DFT results

Within r²SCAN + spin-orbit coupling, GeAt<sub>2</sub> (R-3m, No. 166) is found to have a r2SCAN+SOC band gap of 0.91 eV.